NaAuTe (11-20) (No. 194), 7.1 Å film by MS2 => CBM depth below vacuum 3.56 eV
SnSi2CGe2 (P3m1), (11-20) surface, 3.8 Å film by PBEsol => CBM depth below vacuum 4.34 eV